First-principles data

| Formula | Symmetry | Case | Theory | Remark | Result |
|---|---|---|---|---|---|
| Ba₂PtO₃ | Immm, #71 | electrons | r2SCAN with spin–orbit coupling | The undoped crystal's own electrons and holes change the coefficient by 10 μV/K or more up to 10¹⁹ per cm³ at 600 K and up to 10²⁰ at 900 K, and the second set's often at heavier doping and lower temperature too. Those values hang on the gap, and on giving electrons and holes the same relaxation time. r2SCAN usually makes a gap too narrow. HSE06 gives these bands a gap of 1.71 eV | Seebeck coefficient at 300 K (doping 1e+18 per cm³) -582 μV/K; Seebeck coefficient at 300 K (doping 1e+19 per cm³) -386 μV/K; Seebeck coefficient at 300 K (doping 1e+20 per cm³) -198 μV/K; Seebeck coefficient at 300 K (doping 1e+21 per cm³) -50 μV/K |
| petedunnite (CaZnSi2O6) | C2/c | electrons | r2SCAN with spin–orbit coupling | - | Seebeck coefficient at 300 K (doping 1e+18 per cm³) -382 μV/K; Seebeck coefficient at 300 K (doping 1e+19 per cm³) -194 μV/K; Seebeck coefficient at 300 K (doping 1e+20 per cm³) -59 μV/K |
| Sr₂AgSbO₆ | P2₁/c, #14 | holes | r2SCAN with spin–orbit coupling | The undoped crystal's own electrons and holes change the coefficient by 10 μV/K or more up to 10¹⁸ per cm³ at 900 K, and the second set's often at heavier doping and lower temperature too. Those values hang on the gap, and on giving electrons and holes the same relaxation time. r2SCAN usually makes a gap too narrow. HSE06 gives these bands a gap of 2.50 eV | Seebeck coefficient at 300 K (doping 1e+18 per cm³) 670 μV/K; Seebeck coefficient at 300 K (doping 1e+19 per cm³) 473 μV/K; Seebeck coefficient at 300 K (doping 1e+20 per cm³) 288 μV/K; Seebeck coefficient at 300 K (doping 1e+21 per cm³) 148 μV/K |
| scheelite-type SrMoO₄ | - | holes | r2SCAN with spin–orbit coupling | - | Seebeck coefficient at 300 K (doping 1e+18 per cm³) 735 μV/K; Seebeck coefficient at 300 K (doping 1e+19 per cm³) 536 μV/K; Seebeck coefficient at 300 K (doping 1e+20 per cm³) 341 μV/K; Seebeck coefficient at 300 K (doping 1e+21 per cm³) 162 μV/K |
| BiSiTe₃ | R-3, #148 | holes | r2SCAN with spin–orbit coupling | The undoped crystal's own electrons and holes change the coefficient by 10 μV/K or more up to 10¹⁹ per cm³ at 600 K and up to 10¹⁹ at 900 K, and the second set's often at heavier doping and lower temperature too. Those values, of which some even have their sign reversed, hang on the gap, and on giving electrons and holes the same relaxation time. r2SCAN usually makes a gap too narrow. HSE06 gives these bands a gap of 0.39 eV | Seebeck coefficient at 300 K (doping 1e+18 per cm³) 349 μV/K; Seebeck coefficient at 300 K (doping 1e+19 per cm³) 187 μV/K; Seebeck coefficient at 300 K (doping 1e+20 per cm³) 101 μV/K; Seebeck coefficient at 300 K (doping 1e+21 per cm³) 30 μV/K |
| orthorhombic SrSnO3 | Pnma | holes | HSE06 with spin–orbit coupling | - | Seebeck coefficient at 300 K (doping 1e+18 per cm³) 674 μV/K; Seebeck coefficient at 300 K (doping 1e+19 per cm³) 476 μV/K; Seebeck coefficient at 300 K (doping 1e+20 per cm³) 283 μV/K; Seebeck coefficient at 300 K (doping 1e+21 per cm³) 120 μV/K |
| Ba₂SrS₃ | P-3m1, #164 | holes | HSE06 with spin–orbit coupling | - | Seebeck coefficient at 300 K (doping 1e+18 per cm³) 556 μV/K; Seebeck coefficient at 300 K (doping 1e+19 per cm³) 360 μV/K; Seebeck coefficient at 300 K (doping 1e+20 per cm³) 183 μV/K; Seebeck coefficient at 300 K (doping 1e+21 per cm³) 85 μV/K |
| 6H-perovskite Ba₃MgSb₂O₉ | - | electrons | HSE06 with spin–orbit coupling | - | Seebeck coefficient at 300 K (doping 1e+18 per cm³) -372 μV/K; Seebeck coefficient at 300 K (doping 1e+19 per cm³) -185 μV/K; Seebeck coefficient at 300 K (doping 1e+20 per cm³) -59 μV/K |